| formula | space group | system | method | work function [eV] |
|---|---|---|---|---|
| HfTiN | Pmn2₁ | (100) slab, film thickness 6.2 Å | DFT (PBE) | 3.20 |
| iridium oxide (IrO₂) | P4₂/mnm | (001) slab, film thickness 4.7 Å | WC | 4.84 |
| K2PtCl6-type Rb₂WCl₆ | - | (111) slab, film thickness 11.4 Å | DFT (PBEsol) | 4.00 |
| CrB-type strontium monosilicide | Cmcm | (001) slab, film thickness 8.1 Å | DFT (PBEsol) | 2.46 |